At the r2SCAN meta-GGA level, BaIn3Al (I4mm, #107) shows a formation energy of -0.45 eV/atom.

At the r²SCAN shifted to the HSE06 gap level, barium gadolinium fluoride (C2/c, #15) shows a n_∞ of 1.53, a high-frequency relative permittivity of 2.35, a refractive index at 589 nm of 1.54, a zero-frequency electronic birefringence Δn(0) of 0.016, a birefringence Δn at 589 nm of 0.016 and an Abbe value of 110.